| compound | symmetry | system | method | remark | result |
|---|---|---|---|---|---|
| Cu atom inserted into amorphous MgAl2O4 | - | charge state q = +2, electron chemical potential at midgap, average over the cells' most stable sites | PBEsol on r²SCAN geometries | not checked against measurements; a learned potential made the glass | heat of solution relative to bulk Cu 2.62 eV; solution energy relative to an isolated Cu atom -1.45 eV |
| an extra Mg atom in hydrogenated amorphous silicon carbonitride (SiCN:H) with 39% H | - | charge +2, Fermi level at mid-gap, mean over cells' lowest sites | r2SCAN | not checked against measurements; the glass is a bond-switching model; the glass settled further in some cells | heat of solution relative to bulk Mg 1.55 eV; solution energy relative to an isolated Mg atom -0.16 eV |
| P atom inserted into amorphous TiN | - | geometry-optimized from the largest cavities, site average | RPBE on r²SCAN geometries | not checked against measurements; a learned potential made the glass | heat of solution relative to bulk P -0.24 eV |
| ZrN | Fm-3m | Zn on N's site, rich limits set by the pure elements or spontaneous vacancies, ignoring other compounds | RPBE on r²SCAN geometries | not checked against measurements | solution energy of Zn under Zr-rich conditions, relative to bulk Zn 3.30 eV; solution energy of Zn under N-rich conditions, relative to bulk Zn 5.27 eV |
| Zn atom inserted into amorphous CaMgSi2O6 | - | charge state q = +1, electron chemical potential at midgap, average over the cells' most stable sites | HSE06 on r²SCAN geometries | not checked against measurements; a learned potential made the glass | solution energy relative to an isolated Zn atom 0.25 eV |
| tantalum carbide | Fm-3m, #225 | bound B–vacancy pair, with the vacancy on the Ta site,, B coordinated by 3 C, vacancy formation energy included, referenced to α-rhombohedral B and elemental Ta | r²SCAN+rVV10 on rescaled r²SCAN geometries | not checked against measurements | solution energy E_sol excluding zero-point energy 4.27 eV |
| added lanthanum atom in amorphous SiOₓ at x = 1.5 | - | defect charge 0, energetically preferred site of each cell, arithmetic mean over cells | r2SCAN | not checked against measurements; the glass is a bond-switching model | heat of solution relative to bulk La -0.03 eV; solution energy relative to an isolated La atom -3.96 eV |
| added zinc atom in amorphous SiOₓ at x = 1.5 | - | defect charge 0, energetically preferred site of each cell, arithmetic mean over cells | r2SCAN | not checked against measurements; the glass is a bond-switching model | heat of solution relative to bulk Zn 1.36 eV; solution energy relative to an isolated Zn atom -0.11 eV |
| titanium nitride | Fm-3m, #225 | bound O–vacancy pair, with the vacancy on the N site,, O coordinated by 6 Ti, vacancy formation energy included, O referenced to O2 gas and removed N to elemental N | r2SCAN | not checked against measurements | solution energy E_sol excluding zero-point energy -1.62 eV; zero-point-corrected energy of solution ΔE_sol -1.60 eV |
| titanium disilicide | Fddd, #70 | Mo_Ti | RPBE on r²SCAN geometries | not checked against measurements | defect formation energy of dissolved Mo, chemical potentials fixed by bulk Mo and bulk Ti 0.12 eV |
| Ti2CN | I4_1/amd, #141 | Si_Ti, ordered alloy | r2SCAN | not checked against measurements | defect formation energy of dissolved Si, chemical potentials fixed by bulk Si and bulk Ti 4.10 eV |
| hydrogenated amorphous silicon carbonitride (SiCN:H) with 39% H (modelled as Si36N22C28H54) | - | one Kr atom, at one cell's lowest site, centred 2.82 Å from the nearest atom of the undisturbed glass, closest contact Kr to H 2.85 Å | r²SCAN+rVV10 | not checked against measurements; the glass is a bond-switching model | insertion energy (from the gas phase, negative when bound) -0.29 eV; zero-point energy correction to the solution energy 0.01 eV |